Calculated properties

Q: What does r2SCAN+rVV10 give for a single W adatom on a 1-ML pseudomorphic Zn overlayer on Cu(111) (remark: the adatom is metastable, as it's lower once it enters or rearranges the surface; functionals disagree on its spin; the added element's arrangement is assumed)?
A: The ΔE<sub>ex</sub> (exchange with a surface atom) is -2.666 eV.